Co(cyclo[CCHCHCHCH]) adsorbed on Si-terminated CoSi2(111) precovered with 2.0 Co(Cp) per nm², 1.49 nm² cell
functional: RPBE//rev-vdW-DF2
remark: the same calculation in rev-vdW-DF2 missed its lab check on clean surfaces; the clean surface's cell may differ in width
change in adsorption energy relative to the clean surface (positive = weaker binding): 0.56 eV

HZO in P-1, Si_O, ordered alloy, 2i site coordinated by 1 Hf, 2 Zr and 1 O (mean distance 2.20 Å), elemental reservoirs
functional: rev-vdW-DF2 with HSE06 band edges
remark: an unsure finite-size correction; not checked against measurements
formation energy with the Fermi level at midgap: 5.95 eV
most stable charge state with the Fermi level at midgap: 4 e

(110) facet of NiF2, reaction Ni* + 2 F* + CH4(g) → Ni vacancy + NiF(CH3)(g) + HF(g) at a top Ni atom (originally bonded to 5 F), 1.20 nm² surface cell
functional: HSE06-D3(BJ)//r2SCAN+rVV10
remark: r2SCAN+rVV10 missed its lab check on which materials etch
overall reaction energy per atom removed: 6.37 eV

diamond-cubic Ge in Fd-3m, N on Ge's site next to interstitial O, in its lowest form at each charge
functional: HSE06 hybrid DFT
CTL (+1/0) referenced to the valence band edge, cell volume changed hydrostatically by -1.5%: 0.222 eV
CTL (+1/0) referenced to the valence band edge, cell volume changed hydrostatically by +1.5%: 0.125 eV
thermodynamic transition level +1/0 above the valence band edge for -2% biaxial strain on (001), in the most stable defect orientation: 0.131 eV
defect level E(+1/0) − E_v in the most stable orientation, uniaxially stressed along [110] to -1% strain: 0.077 eV
defect level E(+1/0) − E_v in the most stable orientation, uniaxially stressed along [110] to +1% strain: 0.049 eV

RhH(PF3)* decomposition to RhH* + PF3* on an Si-terminated MnP-type RhSi(011) slab with axes labelled so that b < a < c
functional: harmonic transition-state theory on r2SCAN+rVV10//rev-vdW-DF2
remark: the same calculation in rev-vdW-DF2 missed its lab check on barriers
base-10 logarithm of the forward reaction rate constant in s⁻¹ at 200 °C: -4.4
base-10 logarithm of the forward reaction rate constant in s⁻¹ at 300 °C: -1.5
base-10 logarithm of the forward reaction rate constant in s⁻¹ at 400 °C: 0.6
log10 of the reverse reaction rate per site in s⁻¹ at unit coverages and 300 °C: 5.1

low-density amorphous InGaZnO4 (4.75 g/cm³), Zn atom (bonded to 4 O; 3.50 Å from the defect) at interstitial H (charge -1; as a hydroxyl; nearest metals Zn at 2.6 Å, Zn at 2.6 Å, In at 2.7 Å, Ga at 2.8 Å and Ga at 3.1 Å)
functional: r2SCAN meta-GGA
remark: not checked against measurements; a learned potential made the glass; metals trap two of the electrons, and in HSE06 such forms are almost never as stable as charge +1; without the cell's charged background, about 0.2 eV higher per unit of positive charge; with the core hole its sign may differ
Zn 1s XPS binding energy shift (initial-state approximation) referenced to the mean of all Zn sites in the defect-free film: -0.44 eV
initial-state contribution to the Zn 1s binding energy shift, referenced to the same atom with no defect present: 0.09 eV

gas-phase dissociation RuMeCl3 → RuCl3 + CH3
functional: B2GP-PLYP-D3(BJ)//ωB97X-D3(BJ)
remark: not checked against measurements; a ground state's spin is unsure
BDE at 0 K: 2.19 eV

gaseous IrBr3, name: iridium tribromide
functional: PBE0-D3(BJ)//ωB97X-D3(BJ)
E(singlet) − E(triplet): 0.25 eV
ΔE_el(triplet → quintet): 0.26 eV

MnP-type zirconium monotelluride, r2SCAN-optimized geometry with lattice parameters b < c < a
functional: r2SCAN + Boltzmann transport with a constant mean free path
remark: this method missed its lab check
ordinary R_H (B ∥ a, B → 0, 295 K): -18.3 ×10⁻¹⁰ m³/C
ordinary R_H (B ∥ b, B → 0, 295 K): 9.75 ×10⁻¹⁰ m³/C
low-field ordinary Hall coefficient R_H at 295 K for B ∥ c: -26.0 ×10⁻¹⁰ m³/C
directional mean of the ordinary Hall coefficient for ω_cτ ≪ 1 at 295 K (R_H < 0 for electrons): -11.5 ×10⁻¹⁰ m³/C

Ru(chd)(CO)3 adsorbed on Ru/Si-terminated CsCl-type RuSi(110), chd: 1,3-cyclohexadiene
functional: rev-vdW-DF2
remark: this method missed its lab check on binding energies
ΔG_ads (harmonic approximation, 200 °C, 10 Pa): 0.70 eV
ΔG_ads (harmonic approximation, 300 °C, 10 Pa): 0.98 eV
ΔG_ads (harmonic approximation, 400 °C, 10 Pa): 1.25 eV

Si-alloyed polar Pca2₁ HfO2 with Si on 6.25% of cation sites, stress-free, Hf30Si2O64 SQS supercell, one configuration
functional: r2SCAN+rVV10
volume/cation: 32.97 Å^3
average anion off-centring along the polar direction, relative to the fluorite sites: 0.221 Å

clean TiN(100), reaction MeSH → SMe* + H* (by S-H scission, on the surface's metal atoms; MeSH = methanethiol), supercell area 1.16 nm², p_gas = 10 Pa
functional: transition-state theory on r2SCAN+rVV10
remark: this method missed its lab check on sticking probabilities; a structure isn't fully relaxed; assumes that the H is carried off
log10 of the site-normalised net rate (s⁻¹) at 150 °C, parallel reactions not considered: 3.8
log10 of the site-normalised net rate (s⁻¹) at 250 °C, parallel reactions not considered: 3.2
log10 of the site-normalised net rate (s⁻¹) at 350 °C, parallel reactions not considered: 2.8
log10 of the site-normalised net rate (s⁻¹) at 450 °C, parallel reactions not considered: 2.6

gas-phase dissociation MgEt(OH)⁻ → Mg(OH)⁻ + C2H5
functional: ωB97M-V//ωB97X-D3(BJ)
remark: not checked against measurements
ΔE_diss(0 K): 1.40 eV

gas-phase dissociative electron attachment e⁻ + Ni(CO)3(CNMe) → Ni(CO)3 + CNMe⁻ (as loosely held pieces), CNMe: methyl isocyanide
functional: ωB97M-V//ωB97X-D3(BJ)
remark: not checked against measurements
thermochemical threshold at 0 K: 1.33 eV

the reaction Zr(N(CH3)2)2(Cp)* → Zr(N(CH3)2)2* + (Cp)* on Si-terminated ZrSi2(021) (axes c < a < b)
functional: harmonic transition-state theory on r2SCAN+rVV10//rev-vdW-DF2
remark: the same calculation in rev-vdW-DF2 missed its lab check on barriers; the saddle has no imaginary mode on a rigid slab; the barrier may be far too high, as the path may not begin at the reactant's lowest pose; DFT didn't follow the whole path
base-10 logarithm of the forward reaction rate constant in s⁻¹ at 200 °C: -5.7
base-10 logarithm of the forward reaction rate constant in s⁻¹ at 300 °C: -2.2
base-10 logarithm of the forward reaction rate constant in s⁻¹ at 400 °C: 0.2
log10 of the reverse reaction rate per site in s⁻¹ at unit coverages and 300 °C: 0.7

interfacial Sb in the Cu(111)/Si3N4(0001) coincidence interface (beta polymorph of Si3N4), one impurity atom per 0.50 nm², near-coincidence match of 9:1 surface cells, in-plane rotation 0°, misfit accommodated by straining Si3N4 -0.3% and -0.3%
functional: RPBE
remark: the same calculation in r2SCAN missed its lab check; an idealized interface, with no sites tried inside the Si3N4; the conductor would break within itself first; the fracture surfaces are metastable; includes a transfer of charge that parted faces wouldn't have
Rice-Wang change in work of separation per solute atom, solute on the Si3N4 fracture surface (negative if embrittling): -0.15 eV

amorphous Ga-Zn oxide (Ga:Zn = 5:1), Ga atom (neighbours O at 1.81, 1.82, 1.83 and 1.88 Å; nearest metal Ga at 2.97 Å; 2.27 Å from the defect) at an O vacancy holding one H (charge 0; as H on metal; the missing O was bonded to 3 Ga; nearest metals Ga at 1.8 Å, Ga at 1.9 Å, Ga at 2.3 Å, Ga at 2.9 Å and Ga at 3.3 Å)
functional: HSE06 on r2SCAN geometries
remark: not checked against measurements; a learned potential made the glass; this method's Ga and In couplings were 30 to 70% too small in two measured radicals; the isotropic part lacks core polarization; this form is never the stable one in HSE06
⁶⁹Ga isotropic HFC constant: 105 MHz
principal ⁶⁹Ga hyperfine coupling constant of smallest magnitude: 101 MHz
⁶⁹Ga HFC tensor principal value of intermediate magnitude: 101 MHz
principal ⁶⁹Ga HFCC (largest in magnitude): 113 MHz

amorphous SiO2 with 4.1 OH per nm², etch step (*O)3SiF + NH3(g) → (*O)2SiF(NH2) + *OH (NH3 breaking the Si-O back bond), at the Si that starts bonded to F at 1.58, O at 1.60, O at 1.61 and O at 1.63 Å, whose 1.61 Å bond breaks, 1.45 nm² cell
functional: transition-state theory on HSE06-D3(BJ)//r2SCAN+rVV10 with a ωB97M-V cluster correction
remark: r2SCAN+rVV10 missed its lab check on barriers; a higher saddle may lie on the way; one patch of a glass that a learned potential made; one site of one small amorphous model; the reference surface relaxed to a lower form; the surface is metastable, as it has a lower form
log10 of the reaction rate per free site in s⁻¹ from the gas phase at 1 Torr and 25 °C: -6.8
log10 of the reaction rate per free site in s⁻¹ from the gas phase at 1 Torr and 250 °C: -3.2
log10 of the reaction rate per free site in s⁻¹ from the gas phase at 1 Torr and 600 °C: -1.2
log10 of the elementary-step rate constant in s⁻¹ from the adsorbed state at T = 25 °C: -6.2
log10 of the elementary-step rate constant in s⁻¹ from the adsorbed state at T = 250 °C: 1.5
log10 of the elementary-step rate constant in s⁻¹ from the adsorbed state at T = 600 °C: 5.5

gas-phase ion-pair formation e⁻ + TaO(OMe)2 → Ta(OMe)2⁺ + O⁻ + e⁻
functional: CCSD(T)//ωB97X-D3(BJ)
remark: not checked against measurements; a ground state's spin is unsure
thermochemical threshold at 0 K: 12.97 eV

amorphous Al2O3 with 7.2 OH/nm², reaction [C2H5S2]* + MoO2Cl2 → Cl* + [C2H5S2]MoO2Cl at a full inhibitor layer of 1,2-ethanedithiol (bound by ethanedithiol + OH* → C2H5S2* + H2O; 2.7 per nm²), 1.11 nm² supercell
functional: r2SCAN+rVV10
remark: not checked against measurements; an unconfirmed saddle; one patch of a glass that a learned potential made; the slab has a lower form
apparent barrier (transition state vs. separated reactants): -0.59 eV
activation energy from the adsorbed state: 0.51 eV

gas-phase dissociative electron attachment e⁻ + GaH2Ph → GaHPh + H⁻
functional: CCSD(T)//ωB97X-D3(BJ)
remark: not checked against measurements
thermochemical threshold at 0 K: 2.77 eV

clean (111) facet of Cu, reaction Hf(NMe2)4 → Hf(NMe2)3* + NMe2* (Hf(NMe2)4 = tetrakis(dimethylamido)hafnium) at a full inhibitor layer of iodoethane (bound by EtI → C2H5* + I*; 2.7 per nm²), less one molecule per cell,, supercell area 1.48 nm², p_gas = 10 Pa
functional: transition-state theory on r2SCAN+rVV10
remark: not checked against measurements; the inhibitors move aside, over an unknown barrier; with estimated vibrations
log10 of the frequency factor for reaction of the adsorbed molecule in s⁻¹ at 250 °C: 9.9
decadic logarithm of the rate coefficient in s⁻¹ for reaction out of the adsorbed state at 250 °C: -1.0

unsupported (100) thin film of brookite-phase TiO2 with 8 cation layers, Miller indices referred to a 9.2 × 5.4 × 5.1 Å cell, clean surface
functional: PBEsol on r2SCAN+rVV10 geometries
remark: not checked against measurements
surface energy (mean of both faces): 1.01 J/m²
size of the vacuum-level shift from one face to the other: 0.02 eV

pentatitanium trisilicide in P6_3/mcm, bound O–vacancy pair, with the vacancy on the Si site,, O coordinated by 3 Ti
functional: r2SCAN meta-GGA
remark: rough, from a coarse k-mesh
Ω_rel: -3.0 Å^3

SiF2I2* → SiFI2* + F* on the Si-terminated tetragonal WSi2(112) surface
functional: r2SCAN+rVV10//rev-vdW-DF2
remark: the same calculation in rev-vdW-DF2 missed its lab check; a lower path, on which other bonds change too, may exist
E_TS − E_IS, with the adsorbed reactant as initial state: 0.90 eV
energy of the activated complex relative to the reactant in the gas phase: 0.34 eV

aqueous complex formation ([Mn(H2O)6]^2+ + CH2N5^- = [Mn(CH2N5)(H2O)5]^+ + H2O), ligand, in any protonation state: 5-aminotetrazolate
functional: PBE0-D3(BJ)/SMD//B3LYP-D4 with no outer waters
remark: the same calculation in ωB97M-V/SMD missed its lab check; the method's mean absolute error on like measurements is 8.8 log units
log10 of the complex formation constant at 25 °C: 5.1

amorphous Si4O5N2, one Kr atom
functional: transition-state theory on r2SCAN on r2SCAN+rVV10 geometries
remark: not checked against measurements; a learned potential made the glass; uncertain by an order of magnitude or more; a real film may be far more permeable
log10 P (P in mol m⁻¹ s⁻¹ Pa⁻¹, dilute gas, 25 °C, median of 5 cells): -71.5
log10 P (P in mol m⁻¹ s⁻¹ Pa⁻¹, dilute gas, 200 °C, median of 5 cells): -50.3
log10 P (P in mol m⁻¹ s⁻¹ Pa⁻¹, dilute gas, 400 °C, median of 5 cells): -39.6
log10 P (P in mol m⁻¹ s⁻¹ Pa⁻¹, dilute gas, 900 °C, median of 5 cells): -28.7

reaction CCHCHCHC* → CHCHCHC* + C* on Ni/Si-terminated NiSi(010) (axes b < a < c)
functional: harmonic transition-state theory on r2SCAN+rVV10//rev-vdW-DF2
remark: the same calculation in rev-vdW-DF2 missed its lab check on barriers; the surface itself rearranges
base-10 logarithm of the forward reaction rate constant in s⁻¹ at 200 °C: -2.4
base-10 logarithm of the forward reaction rate constant in s⁻¹ at 300 °C: 0.4
base-10 logarithm of the forward reaction rate constant in s⁻¹ at 400 °C: 2.3
log10 of the reverse reaction rate per site in s⁻¹ at unit coverages and 300 °C: -4.2

gas-phase dissociative electron attachment e⁻ + ZnH(OtBu) → Zn(OtBu) + H⁻
functional: r2SCAN-D4//ωB97X-D3(BJ)
remark: not checked against measurements
thermochemical threshold at 0 K: 2.68 eV

amorphous In-Ga-Zn oxide (In:Ga:Zn = 3:1:1), O atom (bonded to 1 In and 2 Ga; 3.90 Å from the defect) at an O vacancy (charge 0; the missing O was bonded to 2 In and 1 Zn; nearest metals In at 1.7 Å, Zn at 1.8 Å, In at 1.9 Å, In at 3.3 Å and Zn at 3.3 Å)
functional: r2SCAN meta-GGA
remark: not checked against measurements; a learned potential made the glass; it may ionize in a larger cell; includes a lasting rearrangement of the glass; with the core hole its sign may differ
O 1s XPS binding energy shift (initial-state approximation) referenced to the mean of all O sites in the defect-free film: -0.59 eV
initial-state contribution to the O 1s binding energy shift, referenced to the same atom with no defect present: -0.33 eV

H-elimination step cyclo[C(CHCH2)CHCHCHCH]* → cyclo[C(CHCH)CHCHCHCH]* + H* on an Ir(211) slab
functional: RPBE//rev-vdW-DF2
remark: not checked against measurements
reaction energy E_rxn, non-interacting separate adsorbates: 0.30 eV

MoO2I adsorbed on the Mo (321) facet
functional: rev-vdW-DF2
remark: this method missed its lab check on binding energies; some starts fell apart, so it may be short-lived
ΔG_ads (harmonic approximation, 200 °C, 10 Pa): -5.40 eV
ΔG_ads (harmonic approximation, 300 °C, 10 Pa): -5.09 eV
ΔG_ads (harmonic approximation, 400 °C, 10 Pa): -4.79 eV